Computed values

| crystal | symmetry | case | measured | functional | remark | VBM depth below vacuum [eV] |
|---|---|---|---|---|---|---|
| chromium gallium selenide CrGaSe<sub>3</sub> | Cmc2<sub>1</sub> | isolated sheet, 2L | - | LDA | - | 5.64 |
| strontium hafnium telluride Sr<sub>2</sub>HfTe<sub>4</sub> | Pbam | (010) face, thickness t = 19.7 Å | - | r2SCAN | - | 4.55 |
| rock-salt GaN | Fm-3m | (110) surface, 10.5 Å film | GaN (P63mc): ionisation energy = 7.5 eV (p-type; sum of electron affinity and band gap) | HSE12 | - | 5.40 |
| magnesium tin fluoride MgSnF<sub>6</sub> | R-3 | (11-20) face, thickness t = 5.3 Å | - | HSE06 | doubtful: the cells may differ in a second way, such as a distortion that only some of them made, so their differences needn't come from the stated change | 11.54 |